Ca₅MgTeS₅ in Cm / SG4 (remark: doubtful: it includes the strain energy of another functional's geometry) / ΔH_mix relative to Ca₅MgS₆ (C2/m) and Ca₅MgTe₆ (C2/m): 36.14 meV atom⁻¹